Simulation summary

Formula, System, Theory, Remark, Result
gaseous c-C4H8, name: cyclobutane, binary-encounter-Bethe (BEB) theory on G0W0 levels//ωB97X-D3(BJ), not checked against measurements, total electron-impact ionization cross section at 12 eV 0.166 Å²; total electron-impact ionization cross section at 15 eV 1.36 Å²; total electron-impact ionization cross section at 20 eV 3.84 Å²; total electron-impact ionization cross section at 30 eV 7.64 Å²; total electron-impact ionization cross section at 50 eV 10.7 Å²; total electron-impact ionization cross section at 70 eV 11.3 Å²
reaction Zr(cyclo[C(CH3)CHCCHCH])* → Zr* + cyclo[C(CH3)CHCCHCH]* on Al-terminated D023-ZrAl3(110), -, harmonic transition-state theory on r2SCAN+rVV10//rev-vdW-DF2, the same calculation in rev-vdW-DF2 missed its lab check on barriers, "log10 of the forward rate constant in s⁻¹ (200 °C) -12.1; log10 of the forward rate constant in s⁻¹ (300 °C) -7.7; log10 of the forward rate constant in s⁻¹ (400 °C) -4.5; log10 of the backward rate constant in s⁻¹ (300 °C, per site at unit coverages) 6.6"
initial complex of HfH2I2 with AlH3 on the gas-phase ligand-exchange pathway to HfH3I + AlH2I, S = 0, ωB97X-D3(BJ), -, entropy at 298 K and 1 bar relative to the separated reactants -155.5 J/(mol K); Hf-Al distance (additional bond between the two reactants) 2.63 Å; Hf-Al Mayer bond order (additional bond between the two reactants) 0.57; Hf-H distance (additional bond between the two reactants) 2.11 Å; Hf-H Mayer bond order (additional bond between the two reactants) 0.33; H-Al distance (additional bond between the two reactants) 1.69 Å
F_O in amorphous Ga-Zn oxide (Ga:Zn = 2:1), "O position with first-shell Ga at 1.84, 1.88 Å and Zn at 1.96 Å in the undefected host, EF at the CB minimum, (1/2)F2 and (1/2)O2 as energy references", HISS, a learned potential made the glass; not checked against measurements; one site in one model, formation energy (charge -1) 0.50 eV
substitutional F at the O site in a-InGaZnO with In:Ga:Zn = 2:3:1, "mean over sites, EF = Ec, versus ½F2 and ½O2", HSE, a learned potential made the glass; not checked against measurements, formation energy (charge +1) -0.72 eV
TMIn on the bare GaP(110) surface, "adsorbed as the whole molecule, 0.80 per square nanometre", ωB97M-V//r2SCAN+rVV10, "the same calculation in r2SCAN+rVV10 missed its lab check; partly dissociated, with a bond stretched by over 18%; at best metastable, as a reacted form is lower in r2SCAN+rVV10", adsorption energy (negative if bound) -1.55 eV
"silicon oxycarbide (amorphous, 9 at% C, 0 at% H, model formula Si42C10O64)", "reaction Si-C + CH3OH → Si-OCH3 + H-C of one molecule with one Si-C bond, at a representative 1.93 Å Si–C bond, with the attacked Si coordinated by 2 O and 2 C, and the leaving C by 4 Si at 109°, 113° and 117° to that bond", r2SCAN on r2SCAN+rVV10 geometries, "barely checked against measurements; the glass is a bond-switching model; other bonds change too; probably about 0.2 eV too low, to judge by coupled cluster on molecules; includes the molecule's move from another atom, where it may react more easily", activation barrier (from the molecule's lowest state beside the bond) 4.08 eV
rutile TiO2 supercell (16 formula units) with 1 B substituting for Ti and 1 F for O, "most favorable arrangement found, P1 symmetry, no external stress", GGA-PBEsol, not checked against measurements; the rutile cell can't hold a distortion that may lower it, "lowest zone-center optical phonon (48-atom cell, no LO-TO splitting) 68 cm-1; highest zone-center optical phonon (48-atom cell, no LO-TO splitting) 1175 cm-1"